DFT results

compound  symmetry  system  method  remark  result  experimental value
CIn₂O  P3m1  -  DFT (PBE)  -  elastic constant C13 66.51 GPa; elastic constant C33 121.0 GPa; elastic constant C44 37.88 GPa; Poisson's ratio (Hill average) 0.343; longitudinal speed of sound in a polycrystal 4.743 km/s; transverse speed of sound in a polycrystal 2.321 km/s  -
La₄O₉Y₂  R3  -  DFT (PBEsol)  -  elastic constant C13 87.25 GPa; elastic constant C33 142.7 GPa; elastic constant C44 65.54 GPa; Poisson's ratio (Hill average) 0.360; longitudinal speed of sound in a polycrystal 5.299 km/s; transverse speed of sound in a polycrystal 2.479 km/s  -
wurtzite BP  P63mc  -  r2SCAN meta-GGA  -  elastic constant C13 21.06 GPa; elastic constant C33 477.3 GPa; elastic constant C44 143.8 GPa; Poisson's ratio (Hill average) 0.119; Vickers hardness (empirical estimate) 26.27 GPa; longitudinal speed of sound in a polycrystal 11.64 km/s  BP (F-43m): Poisson's ratio 0.19; BP (sphalerite, F-43m): microindentation hardness 32 GPa (100 g load)
N₂SiZn  P3m1  -  AM05  -  elastic constant C13 81.95 GPa; elastic constant C33 378.4 GPa; elastic constant C44 73.87 GPa  -
ordered GaP₀.₅As₀.₅  P4̄m2  on the lattice of Al2PAs  DFT (PBEsol)  -  elastic constant C13 49.65 GPa; elastic constant C33 116.9 GPa; elastic constant C44 59.63 GPa; Poisson's ratio (Hill average) 0.230; longitudinal speed of sound in a polycrystal 5.364 km/s; transverse speed of sound in a polycrystal 3.176 km/s  -
MoN₂Zr  P6̄m2  -  WC  -  elastic constant C13 124.1 GPa; elastic constant C33 535.1 GPa; elastic constant C44 78.89 GPa; Poisson's ratio (Hill average) 0.372; longitudinal speed of sound in a polycrystal 6.956 km/s; transverse speed of sound in a polycrystal 3.138 km/s  -
ordered AlTe₀.₅Se₀.₅  R3m  -  DFT-LDA  -  elastic constant C13 11.99 GPa; elastic constant C33 35.19 GPa; elastic constant C44 9.97 GPa; Poisson's ratio (Hill average) 0.252  -
MgO₂Pb  P4mm  -  vdW-DF-cx  doubtful: it relaxed to a cell whose proportions differ from the given one's by over 8%  elastic constant C13 19.51 GPa; elastic constant C33 20.27 GPa; elastic constant C44 9.42 GPa; Poisson's ratio (Hill average) 0.297  -
MgCdZn2O4  P3m1  -  DFT (PBEsol)  -  elastic constant C13 106.5 GPa; elastic constant C33 183.9 GPa; elastic constant C44 25.12 GPa; Poisson's ratio (Hill average) 0.398; longitudinal speed of sound in a polycrystal 5.676 km/s; transverse speed of sound in a polycrystal 2.333 km/s  -
Sc2GaAlS6  R3  -  DFT (PBEsol)  -  elastic constant C13 59.00 GPa; elastic constant C33 121.3 GPa; elastic constant C44 23.69 GPa; Poisson's ratio (Hill average) 0.358; longitudinal speed of sound in a polycrystal 6.112 km/s; transverse speed of sound in a polycrystal 2.873 km/s  -
O₆PbSb₂  R3  -  DFT (PBEsol)  -  elastic constant C13 21.18 GPa; elastic constant C33 151.4 GPa; elastic constant C44 31.55 GPa; Poisson's ratio (Hill average) 0.294; longitudinal speed of sound in a polycrystal 3.653 km/s; transverse speed of sound in a polycrystal 1.974 km/s  -
ordered AlAs₀.₂₅Sb₀.₇₅  I4̄2m  -  SCAN  -  elastic constant C13 44.43 GPa; elastic constant C33 92.49 GPa; elastic constant C44 44.70 GPa; Poisson's ratio (Hill average) 0.258; Vickers hardness (empirical estimate) 5.280 GPa; longitudinal speed of sound in a polycrystal 5.099 km/s  -